We ran r2SCAN on Hf4Ta2AlC5 (P63/mmc) and found that its shear modulus is 175 GPa and its Young's modulus is 416 GPa.
We ran r2SCAN on orthorhombic TiNi5Al2 (Cmmm) and found that its shear modulus is 62 GPa and its Young's modulus is 168 GPa.
When orthorhombic Ti11MoRe2Os2B16 (Pmm2) is calculated with r2SCAN, the shear modulus is 221 GPa and the Young's modulus is 521 GPa.
We ran r2SCAN on cubic TiVW2 (Fm-3m) and found that its shear modulus is 56 GPa and its Young's modulus is 154 GPa.
When Sc6CuSn2 (P-62m) is calculated with r2SCAN+rVV10, the shear modulus is 38 GPa and the Young's modulus is 98 GPa.
When tetragonal Pa2SnO2 (I4/mmm) is calculated with r2SCAN, the shear modulus is 50 GPa and the Young's modulus is 132 GPa.
We ran r2SCAN on TaV2WB2 (Amm2) and found that its shear modulus is 149 GPa and its Young's modulus is 379 GPa.
We ran r2SCAN+rVV10 on rhombohedral V3N2 (R-3c) and found that its shear modulus is 139 GPa and its Young's modulus is 363 GPa.
We ran r2SCAN on hexagonal W6RuC7 (P-6m2) and found that its shear modulus is 267 GPa and its Young's modulus is 655 GPa.
We ran PBEsol on trigonal Hf2TiHg3B4 (P-3m1) and found that its shear modulus is 72 GPa and its Young's modulus is 186 GPa.
When TiTaWGeC2 (P63mc) is calculated with r2SCAN, the shear modulus is 114 GPa and the Young's modulus is 294 GPa.
We ran r2SCAN on hexagonal KLaO2 (P63/mmc) and found that its shear modulus is 34 GPa and its Young's modulus is 87 GPa.